Computed values

prereaction complex for the ligand exchange WH<sub>3</sub>(O)Cl(g) + BH<sub>3</sub>(g) → WH<sub>4</sub>(O)(g) + BH<sub>2</sub>Cl(g), S = 0 / ωB97X-V / W-B distance (additional bond between the two reactants) 2.21 Å / W-B Mayer bond order (additional bond between the two reactants) 0.56 / W-H distance (additional bond between the two reactants) 2.18 Å / W-H Mayer bond order (additional bond between the two reactants) 0.18 / H-B distance (additional bond between the two reactants) 1.31 Å / H-B Mayer bond order (additional bond between the two reactants) 0.56
intermediate in the gas-phase formation of WH<sub>2</sub>(O)F<sub>2</sub> and BH<sub>2</sub>F from WH(O)F<sub>3</sub> and BH<sub>3</sub> via ligand exchange, in the singlet state, with the new bonds and those yet to be cleaved / ωB97X-V / W-B distance (additional bond between the two reactants) 2.62 Å / W-B Mayer bond order (additional bond between the two reactants) 0.23 / total Hirshfeld charge on the first reactant's atoms 0.07 e